DFT results

WTiS4 (space group Imma), 10 GPa; PET-MAD-S 1.6 (machine-learned potential); volume 16 Å³ per atom
Ca2Cu (space group Pnma), +2.4% uniaxial strain along [100]; PBEsol; volume 29 Å³ per atom
ZrSe3, 2D form; PBEsol; electron affinity 5.0 eV
FePd2PtNi4 (space group P4mm); r2SCAN; volume 13 Å³ per atom
InCuO (space group Cmme), 10 GPa; revPBE; volume 15 Å³ per atom
CsRbAu2 (space group Fm-3m); r2SCAN+rVV10; volume 35 Å³ per atom
GeBi2Sb2Te7 (space group P3m1), under biaxial strain of -1.6% in the (0001) plane; AM05; calculated smallest direct gap 0.319 eV
MgZnAsI (space group P3m1); PBE+D3; formation energy -0.5 eV per atom
zinc-blende HfC (space group F-43m); PBEsol; volume 16 Å³ per atom
ordered CuSn0.5Ge0.5O3 (space group R3); MACE-MPA-0 (machine-learned potential); volume 11 Å³ per atom
HfZr5N6 (space group C2/m); PBEsol; volume 12 Å³ per atom
BiSbTe3 (space group C2/m), C2/m order with 67% unlike pairs; PBE+D3(BJ); formation energy -0.2 eV per atom
Fe (space group I4/mmm), under biaxial strain of +2.4% in the (001) plane; LDA; magnetic moment 0.0 μB per atom; vs experimental value: Fe (bct, I4/mmm): saturation moment per atom 2.2 μB (40 K, 0.8 nm film on MgO(001), Au capped, polarised neutron reflection)
ordered In0.5Al0.5Sb (space group R3m), -2% uniaxial deformation along [0001]; PBE; lattice constant a 4.561 Å; lattice constant c 21.82 Å; density 4.883 g/cm³; mean distance to the nearest neighbour 2.722 Å; shortest distance from Sb to its first shell of neighbours 2.663 Å; longest distance from Sb to its first shell of neighbours 2.839 Å
W3S5Se, 2D form, uniaxial ε = +0.75% along the shortest lattice translation; r2SCAN (remark: doubtful); electron affinity 3.8 eV
GeBiGaS4 (space group I-4m2); PET-MAD-S 1.6 (machine-learned potential); formation energy -0.3 eV per atom